Ba₂BiSbS₆ [C2/m] by DFT-PBE -> mean bond length at the Ba site for 5-fold coordination 3.208 Å